Computed values

compound  symmetry  system  method  remark  result
ordered HgTe$_{0.75}$S$_{0.25}$  P$\bar{4}$m2, #115  -  r²SCAN+rVV10  -  mass per unit volume 7.82 g/cm^3; energy relative to competing phases 30 meV/atom; cohesive energy of the solid 1.82 eV atom⁻¹; N(E$_{F}$) 0.01 per eV per atom
Cu$_{15}$Ge$_{4}$  I$\bar{4}$3d, #220  (111) face  r²SCAN  -  r2SCAN energy change on adsorption of H$_{2}$O without dissociation -0.58 eV
B$_{2}$Ba$_{3}$O$_{12}$Ti$_{3}$  P$\bar{6}$2m, #189  -  HSE06 (on a learned potential's structures, which DFT didn't relax again where its forces were small, with any size correction from that potential's own relaxations, and in HSE06's lattice)  -  HSE06 migration barrier of interstitial Cu along the lowest-energy path 2.038 eV
BeCdGe$_{2}$P$_{4}$  I$\bar{4}$, #82  face: (1 1 0)  a search for surface states (r²SCAN)  -  computed combined extension of occupied and unoccupied surface states into the gap 0.57 eV; computed energy by which filled surface states extend into the bandgap 0.05 eV; computed in-gap extent of unoccupied surface states below the bulk CBM 0.53 eV
As$_{16}$Hg$_{7}$Zr  C2, #5  -  HSE  -  computed band-gap energy 0.00 eV
CuLiO$_{2}$  C2/m, #12  -  r²SCAN  -  elongation of the equilibrium morphology 2.03; degree of flatness of the equilibrium particle shape 2.49; proportion of the equilibrium particle surface occupied by the dominant facet type 58 %; average surface energy of the equilibrium crystal shape 0.54 J m-2; nanoparticle formation energy (size 5 nm) -1.198 eV atom⁻¹; sphericity of the equilibrium crystal shape 0.67
weberite-type Ag$_{2}$CrF$_{7}$Ni  -  -  r²SCAN+U  the magnetic order is undecided  magnetic moment per atom 0.09 μB/atom
TlAuCl4  C2/c  -  r²SCAN+rVV10  -  compression modulus 19 GPa
As$_{4}$Pd$_{4}$Sr$_{3}$  Pmmm, #47  -  r²SCAN  -  magnetic moment per atom 0.00 μB/atom
AgK$_{2}$Se$_{4}$V  Fddd, #70  -  DD-RSH-CAM with spin-orbit coupling  -  computed smallest vertical gap relative to the band gap E$_{g}$, both from DD-RSH-CAM 0.30 eV
BaCuLaS$_{3}$  Pnma, #62  -  r²SCAN  -  heat of formation -2.00 eV atom⁻¹
ordered Sr$_{0.5}$Ca$_{0.5}$O  R$\bar{3}$m, #166  -  r²SCAN  -  computed band-gap energy 3.90 eV
CaSnSr  Pnma, #62  (100) face  r²SCAN+rVV10  -  ionisation energy 2.44 eV
Ga$_{16}$La$_{16}$O$_{47}$Se  C2, #5  -  HSE  -  cell volume per atom 12.0 Å³/atom
Ni$_{5}$Sr$_{2}$Zn$_{12}$  R$\bar{3}$m, #166  -  r²SCAN  -  average energy of a set of vacancies 0.95 eV
TiCrAs2  P-3m1  (01-11) surface  r²SCAN  -  WF 4.11 eV